Simulation summary

Within PBEsol ΔSCF on r2SCAN+rVV10 geometries, a surface Al atom (bonded to 4 O, and to Cl of the adsorbate; 1.0 Å below the adsorbate-free surface's top heavy atom) beside intact adsorbed HfCl4 on bare a-Al₂O₃ (adsorption density 0.90 nm⁻²) (remark: its lab check passed, but had no case like this; one small patch, and a learned potential made the glass; at best metastable, as a reacted form is lower) is found to have an Al 2p3/2 core-level shift with respect to the substrate line of 0.51 eV.